Q: What does r2SCAN meta-GGA give for a (310)-oriented Magnéli phase trivanadium pentoxide surface (P2/c)?
A: The E_surf is 1.2 J m⁻².

Q: What does r2SCAN meta-GGA give for a (30-31)-oriented CaRh3B2 surface (P6/mmm)?
A: The E_surf is 2.0 J m⁻².

Q: What does r²SCAN+rVV10 give for a (001)-oriented ordered Sr0.5Ca0.5CO3 surface (Pmc2_1) (remark: may be polar)?
A: The E_surf is 1.1 J m⁻².

Q: What does r2SCAN meta-GGA give for the (010) surface of ZrNiZn4 (Cmcm) (no spin)?
A: The E_surf is 1.5 J m⁻².

Q: What does r²SCAN+rVV10 give for the (103) facet of MgGa2S4 (magnesium thiogallate) (I-4)?
A: The E_surf is 0.8 J m⁻².

Task: estimate the r2SCAN meta-GGA result for a (112)-oriented CaLa2Te4 surface (I-42d).
Answer: E_surf 0.5 J m⁻²

Task: estimate the r2SCAN meta-GGA result for a (100)-oriented Al(SeH)Se surface (Pm) (remark: may be polar).
Answer: E_surf 0.2 J m⁻²

Q: What does r2SCAN meta-GGA give for a (211)-oriented A15 Nb3Ir surface?
A: The E_surf is 2.8 J m⁻².

Q: What does r2SCAN meta-GGA give for a (031)-oriented Gd2Ni8P surface (Amm2)?
A: The E_surf is 2.0 J m⁻².

Task: estimate the r2SCAN meta-GGA result for the (103) surface of MgNi2Si2 (I4/mmm) (no spin).
Answer: E_surf 1.3 J m⁻²

Task: estimate the r2SCAN meta-GGA result for a (210)-oriented B2 CoBe surface.
Answer: E_surf 2.6 J m⁻²

Task: estimate the r²SCAN+rVV10 result for the (0001) surface of LiMn3S6 (P-3m1).
Answer: E_surf 0.2 J m⁻²

Task: estimate the r2SCAN meta-GGA result for a (0001)-oriented Ta4AlC3 MAX phase surface.
Answer: E_surf 2.4 J m⁻²

Task: estimate the r2SCAN meta-GGA result for the (131) surface of MnCo6Al5 (Cmmm).
Answer: E_surf 2.5 J m⁻²

Task: estimate the r²SCAN+rVV10 result for a (100)-oriented antiperovskite Mg3SbN surface.
Answer: E_surf 1.2 J m⁻²

Q: What does r2SCAN meta-GGA give for the (10-11) facet of Sr3ZnTa2O9 (strontium zinc tantalate) (P-3m1)?
A: The E_surf is 1.2 J m⁻².